Calculated properties

Ca5N2SeS in Cm, monoclinic was studied in DFT (PBEsol), where its calculated band gap equals 1.36 eV. Cs2K2SnGeF12 in C2, monoclinic was studied in DFT-LDA, where its calculated band gap equals 5.16 eV. The (11-20) surface plane of Ti4AuGaC2 in P-6m2, hexagonal (slab thickness = 7.6 Å) was studied in HSE06 hybrid DFT, where its calculated band gap equals 0.00 eV. The (10-10) surface plane of MgNi3 in P63/mmc, hexagonal (slab thickness = 8.9 Å) was studied in r2SCAN meta-GGA, where its calculated band gap equals 0.00 eV.